thermal ALD Ni on Ni(111), pulse sequence NiCl2 → HI → H2, doses: 10 Pa for 2 s then 100 Pa for 10 s then 100 Pa for 10 s, with 5 s purges
functional: a mean-field microkinetic model on rev-vdW-DF2 (worse than guessing on published processes)
remark: this model missed its lab check; growth may be false or begin too cold, as the functionals may put it too far downhill; by-products leave only because the model's crowding weakens their binding; self-limited growth; growth may be false, as a reactant would probably just condense
net growth per cycle of nickel at a deposition temperature of 200 °C: 1.4 atoms/nm²

three-step thermal ALD of NiSi on Ni,Si-terminated NiSi (010) (b < a < c) with NiCl2 first, SiH4 second and H2 third, doses: 10 Pa for 2 s then 100 Pa for 10 s then 100 Pa for 10 s, with 5 s purges
functional: a mean-field microkinetic model on rev-vdW-DF2 (worse than guessing on published processes)
remark: this model missed its lab check; growth may be false or begin too cold, as the functionals may put it too far downhill; growth from the precursor alone may be false; some by-products' volatility is assumed; saturation is unsure, as dense layers rebuild the surface; by-products leave only because the model's crowding weakens their binding; unlimited, CVD-like growth from an endless supply of gas, off the film's composition, with solid NiCl2 favoured; the amount may depend on the film's assumed reach
net growth per cycle of nickel at a deposition temperature of 300 °C: 40 atoms/nm²
net growth per cycle of silicon at a deposition temperature of 300 °C: 81 atoms/nm²